Simulation summary

| formula | system | functional | remark | deformation energy of the surface [eV] | deformation energy of the adsorbate [eV] | interaction energy of the deformed adsorbate and surface [eV] | nonlocal dispersion term of the adsorption energy [eV] | zero-point energy change on adsorption [eV] | highest harmonic wavenumber of the adsorbate [cm-1] |
|---|---|---|---|---|---|---|---|---|---|
| TaF$_5$ bound to hydroxylated monoclinic ZrO$_2$($\bar{1}$11), areal density of bridging OH 4.5/nm² | molecular adsorption, coverage 0.75 nm⁻² | r2SCAN+rVV10 | a bond of the surface opens | 1.74 | 3.79 | -9.29 | -0.44 | 0.04 | 679 |